N on O's site next to Ta on Zr's site in monoclinic ZrO2 (P21/c) (charge -1, spin 1/2, on the O site with 4 Zr at a mean 2.21 Å, about C1 symmetry) was studied in HSE06 hybrid DFT, where its integrated spin density summed over all N sites equals 0.03 electrons, its integrated spin density summed over all O sites equals 0.22 electrons, its integrated spin density summed over all Ta sites equals 0.59 electrons and its integrated spin density summed over all Zr sites equals 0.17 electrons.

Within HSE06 hybrid DFT, the complex formed by substitutional nitrogen on the oxygen site and substitutional zinc on the tin site in tetragonal rutile tin dioxide (charge state +2, total spin 1/2, approximate point group C1) is found to have an integrated spin density summed over all N sites of 0.62 electrons, an integrated spin density summed over all O sites of 0.33 electrons, an integrated spin density summed over all Sn sites of 0.02 electrons and an integrated spin density summed over all Zn sites of 0.03 electrons.